Simulation summary

[r²SCAN] Pd2Mg2CaGe2 in R-3m, rhombohedral: wavelength (dip in reflectance) = 480 nm, reflectance (dip in reflectance) = 29 %
[r²SCAN] Al6WHf in P4/mmm, tetragonal: wavelength (dip in reflectance) = 550 nm, reflectance (dip in reflectance) = 50 %
[r²SCAN] AuTi5Sb3 in P6_3/mcm, hexagonal: wavelength (dip in reflectance) = 400 nm, reflectance (dip in reflectance) = 39 %
[r²SCAN] AgIr2Y2 in Immm, orthorhombic: wavelength (dip in reflectance) = 450 nm, reflectance (dip in reflectance) = 43 %